At the DFT-r2SCAN level, trigonal In6P5N in P31m shows a hole eff. mass (directional harmonic avg.) of 0.152 m₀. According to DFT (LDA), monoclinic GeSi3O8 in C2 (uniaxial strain ε = -1.6% along [100]) has a hole eff. mass (directional harmonic avg.) of 2.442 m₀. According to DFT-PBEsol, HfSiO4 in Fmmm (-1.6% uniaxial strain along [010]) has a hole eff. mass (directional harmonic avg.) of 1.800 m₀, a strain-induced change in total energy of 1.019 meV atom⁻¹ and a stress along the uniaxial loading direction (positive for tension) of -0.814 GPa. According to GFN1-xTB (tight binding), trigonal GeSi5C6 in P3m1 has a hole eff. mass (directional harmonic avg.) of 1.046 m₀. According to optB88-vdW, tetragonal CuLiH2 in I-42d (remark: doubtful) has a hole eff. mass (directional harmonic avg.) of 0.896 m₀. At the r²SCAN+D3(BJ)-ATM level, ScAlO3 in R3c shows a hole eff. mass (directional harmonic avg.) of 1.109 m₀, a Hill shear modulus of 111.4 GPa, a VRH-averaged elastic modulus E of 281.4 GPa, an elastic constant C11 of 408.8 GPa and an elastic constant C12 of 185.2 GPa. In experiments on ScAlO3 (perovskite, Pnma), the shear modulus is 140 GPa (isotropic aggregate value). According to DFT-PBE, AsSbO4 in Pnna (remark: doubtful) has a hole eff. mass (directional harmonic avg.) of 1.655 m₀. According to WC, hexagonal ZnSnS2 in P-6m2 has a hole eff. mass (directional harmonic avg.) of 1.258 m₀.